BaAu4Bi2 (I4/mmm) / r2SCAN+rVV10 / interband ε2 (3 eV): 12 / interband ε2 (5 eV): 5.7
YPdPtIn (P-6m2) / DFT-r2SCAN / interband ε2 (3 eV): 9.5 / interband ε2 (5 eV): 8.4
tetragonal InAg12Mg3 (No. 123) / DFT-r2SCAN / interband ε2 (3 eV): 6.0 / interband ε2 (5 eV): 3.2
tetragonal InCu4 (No. 87) / DFT-r2SCAN / interband ε2 (0.5 eV): 16 / interband ε2 (0.75 eV): 4.9 / interband ε2 (1 eV): 2.2 / interband ε2 (1.25 eV): 1.2 / interband ε2 (1.5 eV): 0.82 / interband ε2 (2 eV): 0.97
Sr2FeZrO6 (P4/mmm) / r2SCAN+U / interband ε2 (3 eV): 4.7 / interband ε2 (5 eV): 0.76
monoclinic Ca5Ge4 (No. 12) / DFT-r2SCAN / interband ε2 (0.5 eV): 8.7 / interband ε2 (0.75 eV): 8.3 / interband ε2 (1 eV): 8.2 / interband ε2 (1.25 eV): 7.4 / interband ε2 (1.5 eV): 11 / interband ε2 (2 eV): 14
cubic neptunium dodecaboride (No. 225) / DFT-r2SCAN / interband ε2 (0.5 eV): 11 / interband ε2 (0.75 eV): 11 / interband ε2 (1 eV): 13 / interband ε2 (1.25 eV): 11 / interband ε2 (1.5 eV): 11 / interband ε2 (2 eV): 17
orthorhombic MoScB2 (No. 26) / DFT-r2SCAN / interband ε2 (0.5 eV): 15 / interband ε2 (0.75 eV): 11 / interband ε2 (1 eV): 7.9 / interband ε2 (1.25 eV): 11 / interband ε2 (1.5 eV): 16 / interband ε2 (2 eV): 17
tetragonal GaMgCu2S4 (No. 121) / DFT-r2SCAN / interband ε2 (0.5 eV): 12 / interband ε2 (0.75 eV): 4.7 / interband ε2 (1 eV): 1.0 / interband ε2 (1.25 eV): 0.49 / interband ε2 (1.5 eV): 0.56 / interband ε2 (2 eV): 1.0
orthorhombic AlFe6Si5 (No. 71) / DFT-r2SCAN / interband ε2 (0.5 eV): 3.3 / interband ε2 (0.75 eV): 2.1 / interband ε2 (1 eV): 3.6 / interband ε2 (1.25 eV): 7.8 / interband ε2 (1.5 eV): 13 / interband ε2 (2 eV): 15
V3CoRu2 (P4/mmm) / DFT-r2SCAN / interband ε2 (3 eV): 32 / interband ε2 (5 eV): 12
orthorhombic Ag4Sr3Ba3 (No. 38) / DFT-r2SCAN / interband ε2 (3 eV): 4.9 / interband ε2 (5 eV): 2.6
trigonal Zr8O2N (No. 164) / DFT-r2SCAN / interband ε2 (0.5 eV): 37 / interband ε2 (0.75 eV): 35 / interband ε2 (1 eV): 33 / interband ε2 (1.25 eV): 25 / interband ε2 (1.5 eV): 22 / interband ε2 (2 eV): 21
orthorhombic AuCuY (No. 63) / DFT-r2SCAN / interband ε2 (0.5 eV): 69 / interband ε2 (0.75 eV): 46 / interband ε2 (1 eV): 24 / interband ε2 (1.25 eV): 17 / interband ε2 (1.5 eV): 16 / interband ε2 (2 eV): 11
hexagonal Sn2Rh4YLa (No. 187) / DFT-r2SCAN / interband ε2 (0.5 eV): 79 / interband ε2 (0.75 eV): 45 / interband ε2 (1 eV): 25 / interband ε2 (1.25 eV): 26 / interband ε2 (1.5 eV): 25 / interband ε2 (2 eV): 16
orthorhombic Sn4AuRh (No. 55) / DFT-r2SCAN / interband ε2 (3 eV): 19 / interband ε2 (5 eV): 6.9
tetragonal Sn3AuTe2 (No. 139) / r2SCAN+rVV10 / interband ε2 (0.5 eV): 53 / interband ε2 (0.75 eV): 43 / interband ε2 (1 eV): 47 / interband ε2 (1.25 eV): 51 / interband ε2 (1.5 eV): 47 / interband ε2 (2 eV): 30
tetragonal Mn4CrV5 (No. 123) / DFT-r2SCAN / interband ε2 (3 eV): 26 / interband ε2 (5 eV): 9.6
tetragonal PtV2TaN (No. 123) / DFT-r2SCAN / interband ε2 (3 eV): 15 / interband ε2 (5 eV): 9.3
hexagonal AlGa4Ca (No. 191) / DFT-r2SCAN / interband ε2 (3 eV): 11 / interband ε2 (5 eV): 5.0
tetragonal Al2Zn2Sr (No. 139) / DFT-r2SCAN / interband ε2 (3 eV): 15 / interband ε2 (5 eV): 4.4
orthorhombic Rh2Sc3Y (No. 26) / DFT-r2SCAN / interband ε2 (3 eV): 15 / interband ε2 (5 eV): 7.0
orthorhombic Al5PdCoSr (No. 44) / DFT-r2SCAN / interband ε2 (3 eV): 13 / interband ε2 (5 eV): 6.5
tetragonal PtRuTa2 (No. 123) / DFT-r2SCAN / interband ε2 (3 eV): 22 / interband ε2 (5 eV): 11
Mg5Ir3 (Cmmm) / DFT-r2SCAN / interband ε2 (0.5 eV): 58 / interband ε2 (0.75 eV): 51 / interband ε2 (1 eV): 45 / interband ε2 (1.25 eV): 37 / interband ε2 (1.5 eV): 26 / interband ε2 (2 eV): 19
orthorhombic HfCu2Si (No. 63) / DFT-r2SCAN / interband ε2 (0.5 eV): 21 / interband ε2 (0.75 eV): 26 / interband ε2 (1 eV): 27 / interband ε2 (1.25 eV): 25 / interband ε2 (1.5 eV): 23 / interband ε2 (2 eV): 23
cubic Ir5PdS8 (No. 216) / DFT-r2SCAN / interband ε2 (0.5 eV): 75 / interband ε2 (0.75 eV): 33 / interband ε2 (1 eV): 11 / interband ε2 (1.25 eV): 5.9 / interband ε2 (1.5 eV): 4.8 / interband ε2 (2 eV): 8.5
tetragonal HgPd6Th (No. 123) / DFT-r2SCAN / interband ε2 (0.5 eV): 24 / interband ε2 (0.75 eV): 22 / interband ε2 (1 eV): 22 / interband ε2 (1.25 eV): 26 / interband ε2 (1.5 eV): 20 / interband ε2 (2 eV): 18
orthorhombic GaRh6Nb5 (No. 71) / DFT-r2SCAN / interband ε2 (3 eV): 25 / interband ε2 (5 eV): 13
monoclinic Bi4In3Ca (No. 12) / r2SCAN+rVV10 / interband ε2 (0.5 eV): 117 / interband ε2 (0.75 eV): 73 / interband ε2 (1 eV): 54 / interband ε2 (1.25 eV): 47 / interband ε2 (1.5 eV): 37 / interband ε2 (2 eV): 27
La4IrPd2 (C2/m) / DFT-r2SCAN / interband ε2 (3 eV): 12 / interband ε2 (5 eV): 8.0
tetragonal cesium tetrachlorochromate(II) (No. 139) / r2SCAN+U+rVV10 / interband ε2 (3 eV): 0.04 / interband ε2 (5 eV): 0.48